Simulation summary

Task: estimate the r2SCAN result for CaNiGa3Ge in #107.
Answer: wavelength of the reflectance dip 670 nm and dip reflectance 58 %

Task: estimate the r2SCAN result for Y2RuAl3 in R-3m.
Answer: wavelength of the reflectance dip 530 nm and dip reflectance 47 %

Q: What does r2SCAN give for Sc3NiRu2 in #65?
A: The wavelength of the reflectance dip is 440 nm and the dip reflectance is 38 %.

Task: estimate the r2SCAN result for MoFeSi in F-43m.
Answer: wavelength of the reflectance dip 480 nm and dip reflectance 52 %

Q: What does r²SCAN+U give for SrMo4O12 in #229?
A: The wavelength of the reflectance dip is 670 nm and the dip reflectance is 1 %.

Q: What does r2SCAN give for CoAgZn6 in #123?
A: The wavelength of the reflectance dip is 400 nm and the dip reflectance is 61 %.

Q: What does r²SCAN+rVV10 give for BaLaPt2Sb2 in #164?
A: The wavelength of the reflectance dip is 470 nm and the dip reflectance is 28 %.

Q: What does r2SCAN give for LaPdHg in #189?
A: The wavelength of the reflectance dip is 460 nm and the dip reflectance is 38 %.